Crystal & Space group & Case & Theory & Result & experimental value \\
\hline
MgPd2Ti & Cmmm, no. 65 & - & r2SCAN & crystallographic density Dx 7.469 g/cm^3; mean NN distance 2.711 Å; unit cell dimension a 6.602 Å; b-axis lattice constant 12.91 Å; cell parameter along the c axis 2.975 Å; average Ti-site bond length (14 nearest neighbors) 2.905 Å & - \\
sodium bismuth sulfide (NaBiS2) & Pmmn, no. 59 & - & PBEsol & crystallographic density Dx 5.273 g/cm^3; mean NN distance 2.768 Å & - \\
Cd3OSn & Pm-3m, no. 221 & - & PBEsol & crystallographic density Dx 7.878 g/cm^3; unit cell dimension a 4.634 Å; average Cd-site bond length (2 nearest neighbors) 2.317 Å & - \\
GaMgNi2 & Pm-3m, no. 221 & - & r2SCAN & crystallographic density Dx 6.877 g/cm^3; mean NN distance 2.476 Å; unit cell dimension a 5.889 Å & - \\
Cu5PbZn4 & P4/mmm, no. 123 & - & r2SCAN & crystallographic density Dx 9.274 g/cm^3; mean NN distance 2.585 Å; unit cell dimension a 3.040 Å; cell parameter along the c axis 15.24 Å; average Pb-site bond length (14 nearest neighbors) 3.117 Å & - \\
AuSbZr & Pnma, no. 62 & - & r2SCAN & crystallographic density Dx 10.54 g/cm^3; mean NN distance 2.841 Å; unit cell dimension a 6.773 Å; b-axis lattice constant 4.063 Å; cell parameter along the c axis 9.383 Å; average Sb-site bond length (10 nearest neighbors) 3.079 Å & - \\
BCu2InO4 & I-4, no. 82 & - & r2SCAN & crystallographic density Dx 6.138 g/cm^3; mean NN distance 1.712 Å; unit cell dimension a 4.470 Å; cell parameter along the c axis 8.578 Å; average distance from the O site to its first coordination shell 1.485 Å & - \\
Fe3Co3Pd2 & P4mm & - & PBEsol & crystallographic density Dx 9.704 g/cm^3; mean NN distance 2.449 Å; unit cell dimension a 2.774 Å; cell parameter along the c axis 12.39 Å; average distance from the Pd site to its first coordination shell 2.731 Å & - \\
V3NbHf2N6 & P3m1 & - & r2SCAN & crystallographic density Dx 9.445 g/cm^3; mean NN distance 2.133 Å; unit cell dimension a 3.091 Å; cell parameter along the c axis 14.59 Å; average V-site bond length (6 nearest neighbors) 2.126 Å & - \\
platinum monogermanide (PtGe) & P63/mmc, no. 194 & - & r2SCAN & crystallographic density Dx 12.97 g/cm^3; mean NN distance 2.590 Å; unit cell dimension a 3.834 Å; cell parameter along the c axis 5.384 Å; average Pt-site bond length (8 nearest neighbors) 2.616 Å & - \\
aluminum chloride (AlCl3) & C2/c, no. 15 & at a pressure of 2 GPa & rev-vdW-DF2 & crystallographic density Dx 2.479 g/cm^3; mean NN distance 2.146 Å; average Al-site bond length (4 nearest neighbors) 2.234 Å & AlCl3 (CrCl3 type) at ambient pressure: density = 2.4 g/cm³ (298 K) \\
Ba3PtO4 & R-3c & - & r2SCAN & crystallographic density Dx 7.310 g/cm^3; mean NN distance 2.346 Å; unit cell dimension a 7.984 Å; cell parameter along the c axis 16.57 Å; average Pt-site bond length (3 nearest neighbors) 2.008 Å & - \\
magnesium gallate (MgGa2O4) & R3m, no. 160 & - & r2SCAN & crystallographic density Dx 5.255 g/cm^3; mean NN distance 1.934 Å; unit cell dimension a 5.890 Å; cell parameter along the c axis 14.37 Å; average distance from the Ga site to its first coordination shell 1.983 Å & MgGa2O4 (inverse spinel, Fd-3m): density = 5.33 g/cm³ \\
AgAl4Mn3 & Pmmm, no. 47 & - & PBEsol & crystallographic density Dx 6.014 g/cm^3; mean NN distance 2.525 Å; unit cell dimension a 2.913 Å; b-axis lattice constant 4.247 Å; cell parameter along the c axis 8.493 Å; average Ag-site bond length (14 nearest neighbors) 2.784 Å & - \\
HfTe6VZr & Cm, no. 8 & AFM, alternating (001) planes & r2SCAN+D3(BJ) & crystallographic density Dx 6.892 g/cm^3; mean NN distance 2.820 Å & - \\
FeRh2S4 & P-1, no. 2 & - & PBEsol & crystallographic density Dx 6.319 g/cm^3; mean NN distance 2.287 Å; unit cell dimension a 3.429 Å; b-axis lattice constant 5.973 Å; cell parameter along the c axis 5.999 Å; average distance from the S site to its first coordination shell 2.351 Å & - \\